We ran r2SCAN+rVV10 on O(Se) in orthorhombic Sb₂Se₃ (on the 4c site with 3 Sb neighbours at a mean 2.76 Å) and found that its distance from the O atom to its nearest neighbour, Sb (charge 0) is 2.04 Å and its displacement of the O atom from the lattice site (charge 0) is 0.74 Å.